First-principles data

1. CrTiN2 [P4/nmm], 2/2 SL: GGA-PBEsol (remark: not the ground state) magnetic moment per atom 0.57 μB per atom
2. Bi2S3 (bismuth(III) sulfide), free-standing 2D crystal: PBE+D3 enthalpy of formation -0.39 eV per atom
3. MoTiSeS [P3m1]: PET-OMAD-S (machine-learned potential) stiffness matrix element C44 157.4 GPa
4. Ag2ScLaO4 [P2/m], 1/1 SL: GGA-PBEsol (remark: doubtful) CBM effective mass 0.57 m_e
5. InScO3 [P6_3/mmc]: GGA-PBE (remark: doubtful: it includes the strain energy of another functional's geometry) enthalpy of formation -2.48 eV per atom
6. NiMnInAl [P4/mmm], 2/2 SL: GGA-PBE density 7.271 g/cm^3, mean nearest-neighbour (NN) spacing 2.624 angstrom, a 2.923 angstrom, unit-cell parameter c 13.65 angstrom, average distance between Al and its 13 nearest neighbours 2.702 angstrom, average distance between In and its 13 nearest neighbours 2.897 angstrom
7. PtSrAs [P6_3/mmc]: PET-OMAD-S (machine-learned potential) mean atomic volume 23.2 Å^3/atom
8. GaInSe2 [Pmn2_1]: PET-OMAD-S (machine-learned potential) mean atomic volume 24.0 Å^3/atom
9. Ta2AgLiO6 [R-3], 2/2 SL: GGA-PBEsol harmonic average of the effective mass of holes over crystal directions 1.548 m_e
10. Cd2ZnMgSe4 [Pm], 1/1 SL: GLLB-SC CBM effective mass 0.14 m_e
11. KLaBi [Imm2]: GGA-PBEsol enthalpy of formation -0.40 eV per atom
12. LiTaNCl [P-6m2]: GGA-PBEsol mean atomic volume 13.3 Å^3/atom
13. GaSe, sheet: LDA enthalpy of formation -0.52 eV per atom
14. CoFe6Mn [Amm2]: GGA-PBEsol magnetic moment per atom 2.00 μB per atom
15. InCuI4 [P3m1]: HSEsol computed energy band gap 0.00 eV
16. TaNbW2Ge2Si6 [Pc], 2 + 2 superlattice: GGA-PBEsol mean atomic volume 14.2 Å^3/atom
17. SnZr2SiO8 [I-4m2]: r²SCAN CBM effective mass 0.76 m_e
18. Hg2Cd2S3Se [Amm2], 1/1 SL: GGA-PBE enthalpy of formation -0.38 eV per atom
19. CsCl-type MgLi: SevenNet-0 (machine-learned potential) vL (polycrystal) 5.738 km/s, shear sound speed (polycrystalline) 2.904 km/s, elastic Debye temperature θD 356.0 K
20. Re6GaIr [P4/mmm], 1 + 1 superlattice: GGA-PBEsol mean atomic volume 14.5 Å^3/atom
21. Si4C2SnGe [Pm], 1/1 SL: PET-OMat-S (machine-learned potential) mean atomic volume 16.9 Å^3/atom
22. GaAlB2P4 [P3m1], 1/1 SL: GW (G0W0@PBEsol) computed energy band gap 0.97 eV
23. HfSe2, sheet, two layers, parallel, Se over Se: PBE+D3(BJ) bilayer binding energy 0.276 J m⁻²
24. PtCoFe [I4mm]: MACE-MPA-0 (machine-learned potential) GH 82.93 GPa, modulus of elasticity (Hill average) 218.1 GPa, stiffness matrix element C11 346.2 GPa, stiffness matrix element C12 77.46 GPa, stiffness matrix element C13 168.2 GPa, stiffness matrix element C33 249.2 GPa